DFT results

We ran DFT-PBEsol on the point defect Na_Zn in tetragonal Cu2ZnSnS4 in I-42m, #121 (1 in 4) and found that its ΔE_sub is 0.23 eV. We ran HSE06+D3(BJ) on tetragonal Ta3Te2 in I4/mmm, #139 and found that its density of electronic states g(E) within roughly 0.2 eV on either side of the Fermi level is 0.406 states/eV per atom. When monoclinic ordered In0.25Al0.75N in Pm, #6 is calculated with DFT-r2SCAN, the unit cell dimension a is 7.565 Å, the b is 3.196 Å and the cell parameter along the c axis is 7.654 Å. When the point defect V_Rh^{×} in tetragonal ordered Ta2.5Nb0.5Rh in P-4m2, #115 (32-atom cell, from the pure elements) is calculated with DFT-r2SCAN, the defect formation enthalpy ΔHf is 5.31 eV.